chd adsorbed on Ir(111) precovered with 2.9 CH2CHCH2 per nm², 1.03 nm² cell, chd: 1,3-cyclohexadiene; r2SCAN+rVV10//rev-vdW-DF2 (remark: the same calculation in rev-vdW-DF2 missed its lab check on clean surfaces; the layer rearranges into a higher form than its reference, and a lower one may exist); ΔE_ads (negative for stable adsorption): -2.22 eV; shift in adsorption energy vs. the clean surface (positive if weaker): 0.74 eV